Simulation summary

At the r²SCAN+rVV10 level, the reaction O-H* + Si2Cl6 → O-Si(SiCl3)Cl2* + HCl at a full inhibitor layer of (dimethylamino)trimethylsilane (bound by SiMe3(NMe2) + H* → SiC3H9* + C2H7N; 2.8 per nm²), less one molecule per cell, on a-SiO2 slab with 4.1 surface OH per nm² (A = 1.45 nm² per cell) (remark: one patch of a glass that a learned potential made; the slab has a lower form) shows a Bader charge of the reacting O atom at the transition state of -1.57 e, a Bader charge of the reacting H atom at the transition state of 0.59 e, a Bader charge of the reacting Si atom at the transition state of 2.25 e and a Bader charge of the reacting Cl atom at the transition state of -0.63 e.